Compound, Space group, Functional, Result
BaHf4Se8, R-3m, r2SCAN+rVV10, ε2 at 3 eV excluding the intraband (Drude) term 4.9; ε2 at 5 eV excluding the intraband (Drude) term 5.5
K2Cu3MgF12, R-3m, DFT (r2SCAN), electronic density of states at the Fermi level N(EF) 0.24 per eV per atom
Sr6Mg5In, Cmmm, DFT (r2SCAN), Sr 4d partial density of states at the Fermi level per eV per Sr atom 0.89; In 5s partial density of states at the Fermi level per eV per In atom 0.027; In 5p partial density of states at the Fermi level per eV per In atom 1.10
ScNiPdAu, I-4m2, DFT (r2SCAN), "per-atom electron population of the occupied Sc(3d) states 1.9; scandium 3d band centre (filled states only, Fermi level at zero) -2.54 eV; per-atom electron population of the occupied Ni(3d) states 9.0; nickel 3d band centre (filled states only, Fermi level at zero) -1.15 eV; per-atom electron population of the occupied Pd(4d) states 9.3; palladium 4d band centre (filled states only, Fermi level at zero) -3.06 eV"